DFT results

rhombohedral Al4CoPtRh2 [R-3m], +2% equibiaxial strain in (0001), other strain components zero; r2SCAN; calculated band gap: 0.00 eV
K2GeCl6 [I4/m]; r2SCAN; formation energy: -1.58 eV/atom